DFT results

## m-HfO$_{2}$, $\mathrm{Al_{Hf}}$–$\mathrm{v_{O}}$ pair, O site surrounded by 3 Hf atoms averaging 2.08 Å away, m$_{tot}$(q = +2) = 1 μB, m$_{tot}$(q = +1) = 0 μB, q = +1 not in its ground-state configuration
DD-r²SCAN + one-dimensional multiphonon theory with HSE06 coupling results
remark: the host also self-traps holes; from an extrapolated curve; such values missed their lab check badly, and real capture can be far faster
direct nonradiative multiphonon hole capture cross section at T = 300 K, initial charge state +1: 2.2e-17 cm²

## monoclinic ZnGaInO$_{4}$ [P2/m, #10], $\mathrm{Al_{Zn}}$–$\mathrm{v_{Ga}}$ pair, cation-ordered structure, total magnetic moment 1 μB for q = -1 and 0 μB for q = -2
r²SCAN + one-dimensional multiphonon theory with HSE06 coupling results
remark: one charge is never the lowest (negative U); the same atoms are lower as another defect; from an extrapolated curve; such values missed their lab check badly, and real capture can be far faster
direct nonradiative multiphonon hole capture cross section at T = 300 K, initial charge state -2: 4.1e-15 cm²

## 4H-SiC [P6$_{3}$mc, #186], $\mathrm{C_{Si}}$–$\mathrm{F_{C}}$ pair, on a hexagonal Si lattice site and a quasi-cubic C lattice site, total spin moment 1 μB in the 0 charge state and 0 μB in the -1 charge state
HISS + one-dimensional multiphonon theory with HSE06 coupling results
remark: such values missed their lab check badly, and real capture can be far faster
direct NMP electron capture cross section, 300 K, charge state 0: 1.7e-14 cm²

## rutile TiO$_{2}$ [P4$_{2}$/mnm, #136], $\mathrm{Zn_{Ti}}$ defect, total spin moment of 1 μB in the -1 charge state and 0 μB in the -2 charge state
HISS + one-dimensional multiphonon theory with HSE06 coupling results
remark: one charge is never the lowest (negative U); depends on the cell's size; other routes probably dominate; such values missed their lab check badly, and real capture can be far faster
direct NMP electron capture cross section, 300 K, charge state -1: 1.5e-23 cm²

## α-Al2O3 [R-3c], C on Al's site, net spin 0 μB at charge -1 and 1 μB at charge -2, in a metastable form at charge -1
HSE06 + one-dimensional multiphonon theory results
remark: it has rearranged away from the named sites; one charge is never the lowest (negative U); one vibration describes it poorly; such values missed their lab check badly, and real capture can be far faster
direct NMP electron capture cross section, 300 K, charge state -1: 5.9e-18 cm²
direct NMP electron capture cross section, 150 K, charge state -1: 1.6e-18 cm²
direct NMP electron capture cross section, 450 K, charge state -1: 1.1e-17 cm²
electron capture coefficient C$_{n}$ at 300 K by direct multiphonon capture, initial charge state -1: 1.1e-10 cm³/s
E$_{a}$ of the electron capture cross section around 300 K, defect initially in charge state -1: 0.04 eV